Computed values

At the r2SCAN level, orthorhombic Ba3Ga2Pb2 (space group Immm) shows a formation energy of -0.69 eV/atom. According to r²SCAN+rVV10, monoclinic Sn6GeF16 (space group C2/c) has an electron mass (along c) of 0.89 m_e and an electron mass (along b) of 0.91 m_e. At the r2SCAN level, tetragonal SrIrPdGa2 (space group I-4m2) shows a states at the Fermi level per eV per atom of its element (Sr 4d) of 0.43, a states at the Fermi level per eV per atom of its element (Ir 5d) of 0.45, a states at the Fermi level per eV per atom of its element (Pd 4d) of 0.13, a states at the Fermi level per eV per atom of its element (Ga 4s) of 0.058 and a states at the Fermi level per eV per atom of its element (Ga 4p) of 0.41. According to r²SCAN+U, trigonal LiTl3Cr2Cl9 (space group P-3m1) has a hole mass (in the ab plane) of 2.9 m_e and a hole mass (along c) of 2.8 m_e. According to r2SCAN, orthorhombic Ta2Co3Ir3 (space group Pmmm) has a largest spin moment within a sphere of 1.34 μB. According to r2SCAN, tetragonal Ni5ZnGa4 (space group P4/mmm) has a mean Bader charge (Ni) of -0.33 e, a mean Bader charge (Zn) of 0.25 e and a mean Bader charge (Ga) of 0.35 e. According to r2SCAN, rhombohedral Hf4C2Bi (space group R-3m) has a colour CIELAB (L*) of 75, a colour CIELAB (a*) of 2, a colour CIELAB (b*) of 17 and a colour CIELAB (C*) of 17. According to r2SCAN, trigonal Co2Ni3Cu (space group P-3m1) has a states at the Fermi level per eV per atom of its element (Co 3d) of 0.94, a states at the Fermi level per eV per atom of its element (Ni 3d) of 0.75 and a states at the Fermi level per eV per atom of its element (Cu 3d) of 0.26.